Simulation summary

| compound | symmetry | case | observed | method | remark | result |
|---|---|---|---|---|---|---|
| Sc3AlN4 | C2/m | +0.75% biaxial strain in the (001) plane | - | vdW-DF2 | - | energy relative to the unstrained cell 1.410 meV/atom; mean in-plane stress, positive in tension 2.793 GPa |
| CrAl5 | P6_322 | - | - | HSE06 | - | calculated band gap 0.00 eV |
| In2SnSb | R3m | - | - | PBEsol | - | formation energy 0.06 eV per atom |
| In4SeS3 | Cm | - | - | HSE06+D3(BJ) | - | calculated smallest direct gap 1.490 eV |
| alpha-RbN3 | - | - | - | vdW-DF-cx | - | volume 18.6 Å³ per atom |
| GaAl2P2Sb | I-4m2 | - | - | PBEsol | - | hole mass (harmonic mean over directions) 0.224 m_e; shear modulus (Hill average) 39.64 GPa; Young's modulus (Hill average) 100.6 GPa; elastic constant C11 134.4 GPa; elastic constant C12 29.08 GPa |
| MgZn3Ge2O8 | R-3m | - | - | PBEsol | - | volume 10.3 Å³ per atom |
| Sc2PdAl3 | R-3m | - | - | MS1 | - | density of states within about 0.2 eV of the Fermi level 0.653 states/eV per atom |
| In4N2PSb | P3m1 | - | - | HSEsol | - | calculated band gap 0.00 eV |
| LaAgGa2Al | I-4m2 | - | - | PBEsol | - | lowest optical phonon at the zone centre (negative if imaginary) 67.31 cm⁻¹ |
| CoGeSi | P21/m | - | - | HSE06 | doubtful: it includes the strain energy of another functional's geometry | formation energy -0.01 eV per atom |
| SnPtO4 | I4_1md | - | - | TASK | - | calculated smallest direct gap 1.451 eV |
| AlPS2TeSe | P1 | - | - | B3LYP | - | calculated band gap 2.42 eV |
| SnGe3O8 | P2/m | - | - | HSE06 | - | calculated smallest direct gap 3.298 eV |
| In3AlP2Sb2 | Pmm2 | - | - | r²SCAN+SOC | - | volume 28.7 Å³ per atom |
| Rb2Cu2HfS4 | C222 | +1.5% uniaxial strain along [001] | - | HSE06 | - | longest distance from Hf to its first shell of neighbours 2.380 Å; mean transverse strain -0.301 % |
| SnGe | C2/m | at 8 GPa | - | HSEsol | - | volume 25.1 Å³ per atom |
| Al4P2AsSb | I-42m | - | - | PBEsol | - | transverse speed of sound in a polycrystal 3.431 km/s; elastic Debye temperature 399.9 K |
| Li4AgAu3S4 | C2/m | - | - | r2SCAN | - | mean distance from Ag to its 2 nearest neighbours 2.401 Å; mean distance from Au to its 2 nearest neighbours 2.334 Å |
| Sb2Te5 | Fdd2 | - | - | PBEsol | doubtful | mean electronic relative permittivity 16.03; long-wavelength refractive index (mean over directions) 4.003 |
| B8 AlAs | - | - | AlAs (phase not stated): density 3760 kg/m³ (4 K) | PBEsol | - | lattice constant a 3.738 Å; lattice constant c 5.949 Å; density 4.700 g/cm³; mean distance to the nearest neighbour 2.621 Å |
| In3As2 | P-3m1 | - | - | HSE03 | without LO-TO splitting | highest zone-center phonon frequency 152 cm⁻¹ |
| In5P2As2Sb | Cm | - | - | HISS+SOC | - | calculated band gap 0.80 eV |
| CaZn2Si | R-3m | - | - | optB86b-vdW | - | volume 19.9 Å³ per atom |